First-principles data

Compound; Space group; Theory; Result
CoCN2; P63/mmc; r2SCAN and HSE06; wavenumber of the highest-lying longitudinal polar phonon 2246 cm⁻¹
Mg2Ga2Te5; P-3m1; r2SCAN+rVV10; "average on-site harmonic force constant for magnesium 62 N/m; average on-site harmonic force constant for gallium 120 N/m; average on-site harmonic force constant for tellurium 93 N/m"